{"compound": "O vacancy near the interface of SiO2 on polar Al0.25Ga0.75N surfaces", "system": "N-face (000-1) Al0.25Ga0.75N/a-SiO2 interface 2, site 4.1 Å into the SiO2, bonded to 2 Si", "method": "HSE06 hybrid DFT", "remark": "one site in one model; a metastable level; this method missed its lab check", "vertical level above valence band of Al0.25Ga0.75N (charge +1 to 0) [eV]": 2.96, "relaxation energy after the vertical transition (charge +1 to 0) [eV]": 1.93, "mass-weighted displacement ΔQ between the charge states (+1/0) [amu^½ Å]": 2.4}
{"compound": "interstitial H near the interface of Al2O3 on Al0.25Ga0.75N(0001)", "system": "2.4 Å into the Al0.25Ga0.75N from interface 2, the N face, (000-1), of Al0.25Ga0.75N against Al2O3, bonded to 1 N at charge +1, bonded to 2 Al + 1 Ga at charge -1", "method": "HSE06 hybrid DFT", "remark": "one site in one model; one charge is only metastable; this method missed its lab check; includes rebonding", "vertical level above valence band of Al0.25Ga0.75N (charge 0 to +1) [eV]": 0.06, "relaxation energy after the vertical transition (charge 0 to +1) [eV]": 4.55, "mass-weighted displacement ΔQ between the charge states (+1/0) [amu^½ Å]": 4.6}